First-principles data

Crystal	Space group	Case	Theory	Remark	Result
Si2N2O	Cmc21	F on O's site next to F on O's site, charge -1, spin 1/2, about Cs symmetry, nucleus: F with 2 Si at 1.91 to 1.92 Å, part of the defect, 1.91 Å from the atom with the most spin	DD-PBE0 on HSE06 geometries	this charge is never the stable one	isotropic ¹⁹F hyperfine coupling a 485 MHz; axial ¹⁹F hyperfine coupling b (A∥ = a + 2b) 146 MHz; net spin on the atom (in its Voronoi cell) 0.087 electrons
Al$_{3}$Zr	I4/mmm	freestanding 0.71-nm-thick (110)-oriented thin film, D0_23, 5 layers, both faces aluminum-terminated	r2SCAN meta-GGA	not checked against measurements	excess energy over the bulk crystal (0 K, surplus atoms referred to Al metal) 0.412 eV/atom; excess energy per nominal surface area (0 K, surplus atoms referred to Al metal) 1.36 J/m²